crystal, system, theory, N(E) within ~0.2 eV of EF [states/eV per atom], spin polarisation near the Fermi level [%], maximum spin magnetic moment on a single atom [μ_B], energy difference ΔE with respect to the unstrained lattice [meV atom⁻¹], half-trace of the in-plane stress tensor (compression negative) [GPa], measured
D03 Fe3Al, -1% (001) biaxial strain, hybrid DFT (HSE06), 0.416, -44.59, 3.115, -5.034, 2.491, "unstrained Fe3Al (Fm-3m): ordered moment = 2.14 μB (for Fe, Fe I site)"